DFT results

* NaMnCl4 [R-3]: r²SCAN+U crystallographic density Dx 2.39 g cm⁻³
* U2O2Cl5 [Cmcm]: DFT-r2SCAN crystallographic density Dx 4.64 g cm⁻³, ΔE vs. competing phases -16 meV/atom, atomization energy per atom 5.16 eV per atom
* TbPd2Ge [Pnma]: DFT-PBE crystallographic density Dx 9.89 g cm⁻³, ΔE vs. competing phases -26 meV/atom, density of states at the Fermi level 0.37 per eV per atom
* Ho2NiSn6 [Cmmm]: DFT-r2SCAN crystallographic density Dx 8.49 g cm⁻³, ΔE vs. competing phases -16 meV/atom, density of states at the Fermi level 0.30 per eV per atom